{"formula": "N5Ti4", "sg": "C2/m", "xc": "r²SCAN", "formation energy [eV per atom]": -1.74}
{"formula": "K2NaAlF6:Cr³⁺", "xc": "Our DFT code and PySCF (periodic CASCI)", "²E level [eV]": 1.958, "⁴T2 absorption [eV]": 1.910, "emission energy [eV]": 1.541}
{"formula": "Rb2SnTe4Zn", "sg": "I-42m", "xc": "r²SCAN+rVV10", "formation energy [eV per atom]": -0.78}
{"formula": "AlGeLa2 (001)", "sg": "I-4m2", "xc": "GGA-PBE", "surface energy [J/m²]": 0.53}
{"formula": "BaPt2RaSi2 (101)", "sg": "P21", "xc": "r²SCAN", "surface energy [J/m²]": 0.83}
{"formula": "Cl6Li2Pd", "sg": "R-3", "xc": "HSE06+D3", "magnetic moment [μB per atom]": 0.00}
{"formula": "BrIMg", "sg": "P-3m1", "xc": "r²SCAN", "magnetic moment [μB per atom]": 0.00}
{"formula": "BaPt3", "sg": "R-3m", "xc": "r²SCAN", "magnetic moment [μB per atom]": 0.00}
{"formula": "ordered AlAs0.75P0.25", "sg": "P3m1", "xc": "r²SCAN", "magnetic moment [μB per atom]": 0.00}
{"formula": "BiBr3Ca3", "sg": "Pm-3m", "xc": "r²SCAN+rVV10", "volume [Å³ per atom]": 32.6}
{"formula": "lanthanum copper oxyselenide (LaCuOSe)", "sg": "P4/nmm", "xc": "r²SCAN+rVV10", "magnetic moment [μB per atom]": 0.00}
{"formula": "K2NaScF6 doped with trivalent chromium at an applied pressure of 2 GPa", "xc": "embedded-cluster CASCI(3,5) on r²SCAN orbitals", "²E level [eV]": 1.963, "⁴T2 absorption [eV]": 1.806, "Stokes shift of ⁴T2 [eV]": 0.338, "emission energy [eV]": 1.468}